formula & system & method & length of the Ti–N bond to the leaving group [Å] \\
\hline
second intermediate in the aqueous cleavage of the Ti-N bond of Ti(NH2)3-NHTi(NH2)3 (a cluster model of a nitrogen-rich nitride of Ti) by HO2⁻ (keeping its O-O bond) & 3 further explicit waters, etchant at 1 mol/L, a path on which the metal first binds the new group; at this point: with the bond whole and a new group other than water on the metal & B3LYP-D4/C-PCM & 2.161 \\